DFT results

Calculations on Fe7Ni [Im-3m, cubic] with PBEsol+SOC yield a N(E) within ~0.2 eV of EF of 0.987 states/eV per atom, a maximum local spin moment of 2.546 μ_B and a largest single-atom μ_orb (magnitude) of 0.066 μ_B.